## underdense amorphous InGaZnO4 of density 5.53 g/cm³, Zn atom (neighbours O at 1.87 and 1.98 Å; nearest metal Ga at 2.96 Å; 1.67 Å from the defect) with the most spin in its sphere at an O vacancy (charge +1; the missing O was bonded to 2 In, 1 Ga and 1 Zn; nearest metals Zn at 1.7 Å, Ga at 1.9 Å, In at 2.3 Å, In at 2.7 Å and Zn at 3.8 Å)
r2SCAN meta-GGA results
remark: not checked against measurements; a learned potential made the glass; the isotropic part lacks core polarization; this form is never the stable one in HSE06
isotropic ⁶⁷Zn hyperfine coupling: 446 MHz
principal ⁶⁷Zn hyperfine value (smallest in size): 435 MHz
principal ⁶⁷Zn hyperfine value (middle in size): 436 MHz
principal ⁶⁷Zn hyperfine value (largest in size): 467 MHz

## otherwise H-covered Si(001)-2×1 with rebonded SB steps, reaction B(CH3)3(g) → B(CH3)2* + CH3* (dissociative adsorption) at two neighbouring rebonded atoms at a step's foot (bare Si and bare Si), 4.73 nm² cell
transition-state theory on r²SCAN+rVV10 results
remark: this method missed its lab check on barriers
log10 of the rate constant of crossing the barrier in s⁻¹ (from the adsorbed state, 800 °C): 11.6
log10 of the rate constant of crossing the barrier in s⁻¹ (from the adsorbed state, 1000 °C): 11.8

## dipolar dissociation (DD) channel e⁻ + TeO2Br → Br⁻ + [TeO2]⁺ + e⁻ (gas phase)
ωB97M-V//ωB97X-D3(BJ) results
remark: not checked against measurements
thermochemical threshold energy at 0 K: 8.15 eV

## amorphous phase of In-Ga-Zn-O with 3:1:1 cation stoichiometry, In atom (bonded to 6 O; 3.67 Å from the defect) at an O vacancy holding one H (charge -1; as H on metal; the missing O was bonded to 3 In and 1 Ga; nearest metals Ga at 1.7 Å, In at 2.4 Å, In at 2.6 Å, In at 2.9 Å and In at 3.4 Å)
r2SCAN meta-GGA results
remark: such values missed their lab check, which had only other elements; a learned potential made the glass; it may ionize in a larger cell; metals trap two of the electrons, and in HSE06 such forms are almost never as stable as charge +1; includes a lasting rearrangement of the glass
quadrupole coupling C_Q of ¹¹⁵In: 154 MHz
field-gradient asymmetry η: 0.38

## N on O's site in amorphous In-Zn oxide (In:Zn = 1:3), at an O site originally bonded to Zn at 1.96 Å, Zn at 1.96 Å, Zn at 1.99 Å, In at 2.18 Å
DD-PBE0 results
remark: a learned potential made the glass; not checked against measurements, and a related check on crystals missed; a single hole may be bound too weakly; one site in one model; may include the glass's own relaxation
effective correlation energy U: 0.26 eV

## transfer of one H atom from adsorbed cyclo[CCCHCHCHCH] to the surface, giving cyclo[CCCCHCHCH]*, on the aluminum-terminated (100) facet of RuAl
r²SCAN+rVV10//rev-vdW-DF2 results
remark: the same calculation in rev-vdW-DF2 missed its lab check
activation barrier from the adsorbed reactant: 1.48 eV

## sulfur segregated at the Rh(111)∥N-terminated wz-AlN(000-1) coincidence interface, one impurity atom per 0.75 nm², near-coincidence match of 4:3 surface cells, in-plane rotation 30°, misfit accommodated by straining AlN -0.1% and -0.1%
RPBE results
remark: not checked against measurements; an idealized interface, with no sites tried inside the AlN
segregation energy from a substitutional site in bulk Rh (negative if bound) (most stable site): -1.66 eV

## Cu2O(100) with 5.6 bridging OH per nm² (a model of copper's native oxide), reaction C4H12NOSi* + H2O → C4H13NOSi + OH* at a full inhibitor layer of bis(dimethylamino)dimethylsilane (bound by SiMe2(NMe2)2 + H* → SiC4H12N* + C2H7N; 1.4 per nm²), 1.43 nm² cell
rev-vdW-DF2//r²SCAN+rVV10 results
remark: r2SCAN+rVV10 missed its lab check on layers' densities and losses
reaction energy (from the separated reactants to the adsorbed products): 0.76 eV
reaction energy (from the separated reactants to the separated products): 0.71 eV
desorption energy of the gaseous product: -0.04 eV

## Σ19 (331)[1-10] symmetric tilt grain boundary in fcc Ag
LAK + Landauer transport results
remark: the same calculation in r2SCAN missed its lab check
specific resistance: 0.226 fΩ m²
mean electron reflection probability: 16.8 %
Landauer conductance per area: 0.7449 ×10¹⁵ S/m²

## gaseous Mn(OAc), name: (acetato)manganese
PBE0-D3(BJ)//ωB97X-D3(BJ) results
remark: the quintet is spin-contaminated, so the true gap may differ much
electronic energy of the quintet relative to the septet: 0.74 eV

## amorphous SiO2 with 4.1 Si-CH3 per nm², etch step (*O)2Si(CH3)2 + HF(g) + H2O(g) → (*O)SiF(CH3)2 + *OH + H2O(g) (HF breaking the Si-O back bond, with H2O as the proton's relay), at the Si that starts bonded to O at 1.64, O at 1.65, C at 1.84 and C at 1.85 Å, whose 1.65 Å bond breaks, 1.45 nm² cell
r²SCAN+rVV10 results
remark: not checked against measurements; a lower adsorbed state, with the proton already passed, may exist; one patch of a glass that a learned potential made; one site of one small amorphous model
co-adsorption energy of both molecules before reaction (negative if bound): -1.13 eV

## amorphous In-Ga-Zn oxide (In:Ga:Zn = 4:2:3), Ga atom (bonded to 4 O at 1.83 to 1.94 Å), defect-free, quenched sample 5
r2SCAN meta-GGA results
remark: such values missed their lab check; a learned potential made the glass
quadrupole coupling C_Q of ⁷¹Ga: 15.7 MHz
field-gradient asymmetry η: 0.68

## clean (001) surface of C54-TiSi2, reaction SiMe3(NMe2) → C5H14NSi* + H* (by C-H scission; SiMe3(NMe2) = (dimethylamino)trimethylsilane), in-plane cell area 1.57 nm², pressure of the gas 10 Pa
transition-state theory on rev-vdW-DF2//r²SCAN+rVV10 results
remark: this method missed its lab check on sticking probabilities; includes a rearrangement of the surface; the slab has a lower form
Arrhenius activation energy of the reaction from the adsorbed state (250 °C): 0.62 eV
log10 of the rate constant of the reaction from the adsorbed state in s⁻¹ (250 °C): 6.6

## copper dialuminide (CuAl2) in No. 140, Ru solute, Δμi ≤ 0 and vacancy E_f ≥ 0 as the only bounds on the rich limits, no limits from other compounds
PBEsol on r²SCAN geometries results
remark: the same calculation in r2SCAN missed its lab check; this route is in doubt
equilibrium activation energy of diffusion by Al vacancies, from its most stable site (Cu-rich): 2.89 eV
equilibrium activation energy of diffusion by Al vacancies, from its most stable site (Al-rich): 3.93 eV

## the gas-phase reaction Sb(NHtBu)3 → Sb(NHtBu)2 + NHtBu
a collision-limit estimate on r²SCAN-D4//PBE0-D3(BJ) results
remark: not checked against measurements
log10 of an upper bound on the high-pressure rate constant in s⁻¹ (200 °C): -5.1
log10 of an upper bound on the high-pressure rate constant in s⁻¹ (300 °C): -0.6
log10 of an upper bound on the high-pressure rate constant in s⁻¹ (400 °C): 2.6

## gaseous GeO2, name: germanium dioxide
B2GP-PLYP-D3(BJ)//ωB97X-D3(BJ) results
remark: spin-contaminated
vertical ionization energy: 12.26 eV

## the gas-phase ion-pair formation e⁻ + IrCp(CO)(OH2) → IrCp(CO)⁻ + H2O⁺ + e⁻
B2GP-PLYP-D3(BJ)//ωB97X-D3(BJ) results
remark: not checked against measurements
thermochemical threshold energy at 0 K: 11.65 eV

## transition state of the gas-phase insertion Si(CH3)3(N(CH3)2) + SiH2 → CH3N(CH3)Si(CH3)2SiH2CH3, S = 0 pathway
ωB97X-D3(BJ) results
magnitude of the imaginary frequency: 306 cm-1
total Hirshfeld charge on the first reactant's atoms: 0.11 e

## an isolated pair of neutral Nb and Re atoms, lowest electronic state found, classical scattering by the repulsive part of the potential, by centre-of-mass energy
scalar-relativistic MP2 results
remark: not checked against measurements; less sure, as one determinant describes the pair poorly; far from CCSD(T), as second order isn't enough
momentum-transfer cross section (at 100 eV): 4.62 Å²
momentum-transfer cross section (at 300 eV): 3.20 Å²
momentum-transfer cross section (at 1000 eV): 1.91 Å²
momentum-transfer cross section (at 3000 eV): 1.07 Å²

## Y3Cu4Ge4 in No. 71, relaxed using the r2SCAN functional, a the shortest axis and c the longest
PBEsol + Boltzmann transport with a constant mean free path results
remark: the same calculation in r2SCAN missed its lab check; so anisotropic that a polycrystal's value can lie far from the mean
apparent carrier density from the size of the mean Hall coefficient at 295 K: 0.789 ×10²² cm⁻³
Hall mobility at 295 K per nm of mean free path: 2.60 cm²/(V s)

## aqueous-phase oxidation of the germanium–silicon bond in GeH2(SiH3)-SiH3 (a model cluster for SiGe) using H2O2 as the oxidant along with HCl, concerted oxidation pathway, 3 extra explicit waters, 1 mol L⁻¹ pre-associated etchant
r²SCAN-D4/SMD//B3LYP-D4 results
remark: this method missed its lab check; the change with temperature is unreliable; ωB97M-V's barriers for Ge and SiGe are far above those from measured etch rates
log10 of the Eyring rate per bond in s⁻¹ (80 °C, 1 mol/L of preassociated etchant): -1.7

## metal-insulator-metal structure with Pt(111) electrodes and an amorphous SiO2 dielectric, mean line of the regular O atoms 3 to 5.5 Å from the metal in the amorphous SiO2 in a stack
PBEsol ΔSCF on r²SCAN geometries results
remark: one small model of the interface; the stack has a lower, rebuilt form; the oxide's binding energies are probably too high
core-level O 1s binding energy (from the Fermi level, calibrated to one measured line): 532.08 eV

## clean Ru(0001), (diisopropylamino)silane adsorbed on a full inhibitor layer of aniline (bound by aniline → C6H6N* + ½ H2; 1.9 per nm²), supercell area of 1.57 nm²
rev-vdW-DF2//r²SCAN+rVV10 results
remark: not checked against measurements
molecular adsorption energy (negative if bound): -2.81 eV

## clean W(110), MoCl5 adsorbed on a full inhibitor layer of hexafluoroacetylacetone (enol) (bound by Hhfac → C5HO2F6* + ½ H2; 2.0 per nm²), supercell area of 1.48 nm²
transition-state theory on r²SCAN+rVV10 results
remark: not checked against measurements; with estimated vibrations
Arrhenius activation energy of molecular desorption (400 °C): 2.95 eV
log10 of the prefactor of molecular desorption in s⁻¹ (400 °C): 18.7
log10 of the rate constant of molecular desorption in s⁻¹ (250 °C): -9.8
log10 of the rate constant of molecular desorption in s⁻¹ (400 °C): -3.4
log10 of the rate constant of molecular desorption in s⁻¹ (550 °C): 0.6